When rhombohedral Cu<sub>2</sub>O<sub>3</sub> (copper(III) oxide) (R-3c, No. 167) is calculated with DFT (r2SCAN), the maximum local moment m<sub>max</sub> is 0.83 Bohr magnetons, the saturation magnetic polarisation J<sub>s</sub> is 0.00 T and the energy change from FM to the most stable non-FM ordering is -132.6 meV per magnetic atom.
When Rb4Mn3F12 (Cmmm) is calculated with r2SCAN+U, the calculated VBM–CBM gap is 1.44 eV.
When triclinic Nb<sub>2</sub>HfBr<sub>6</sub> (P1, No. 1) (without spin polarization) is calculated with r2SCAN+D4, the formation enthalpy is -1.15 eV/atom.
When orthorhombic CuIr<sub>3</sub>Re<sub>2</sub> (Amm2, No. 38) is calculated with DFT (r2SCAN), the mass density is 20.07 g cm⁻³, the cohesion energy is 6.76 eV/atom and the density of states at the Fermi energy is 0.84 per eV per atom.
We ran hybrid DFT (HSE06) on monoclinic Ac<sub>3</sub>YTe<sub>6</sub> (P2<sub>1</sub>/m, No. 11) and found that its calculated min. direct gap is 0.88 eV.
We ran DFT (r2SCAN) on Mn4Fe11Ga5 (I4/m) and found that its mass density is 7.60 g cm⁻³, its ΔE vs. competing phases is 81 meV atom⁻¹, its cohesion energy is 3.97 eV/atom and its density of states at the Fermi energy is 0.90 per eV per atom.
When trigonal NiTeSe (P-3m1, No. 164) is calculated with DFT (r2SCAN), the mass density is 7.09 g cm⁻³, the ΔE vs. competing phases is 25 meV atom⁻¹, the cohesion energy is 3.40 eV/atom and the density of states at the Fermi energy is 0.59 per eV per atom. When NiTeSe (kitkaite, P-3m1) is measured, the density is 7.22 g/cm³ (calculated from X-ray cell).
When orthorhombic PbHgK<sub>2</sub> (Cmcm, No. 63) is calculated with hybrid DFT (HSE06), the calculated VBM–CBM gap is 0.20 eV.
We ran DFT (PBE) on tetragonal Y<sub>3</sub>CaH<sub>5</sub> (P4/nmm, No. 129) and found that its volume per atom is 16.4 Å^3/atom.
We ran r2SCAN+rVV10 on orthorhombic copper germanium selenide and found that its mass density is 5.68 g cm⁻³, its ΔE vs. competing phases is 13 meV atom⁻¹ and its cohesion energy is 3.69 eV/atom. In experiments on it, the density is 5.57 g/cm³.
We ran DFT (r2SCAN) on trigonal AlSrGeH (P3m1, No. 156) and found that its net magnetization is 0.00 μ_B/atom.
We ran r2SCAN+U on monoclinic FeLi<sub>2</sub>O<sub>3</sub> (Cc, No. 9) and found that its net magnetization is 0.00 μ_B/atom.
When triclinic GaFeBaSe<sub>4</sub> (P1, No. 1) is calculated with r2SCAN+rVV10, the net magnetization is 0.00 μ_B/atom.
We ran DFT (PBE) on PtPb4 (P4/nbm) and found that its formation enthalpy is -0.12 eV/atom.
We ran r2SCAN+rVV10 on monoclinic InHgCuI<sub>6</sub> (C2, No. 5) and found that its net magnetization is 0.00 μ_B/atom.
When tetragonal Sn<sub>3</sub>Ca<sub>5</sub> (I4/mcm, No. 140) is calculated with DFT (r2SCAN), the net magnetization is 0.07 μ_B/atom.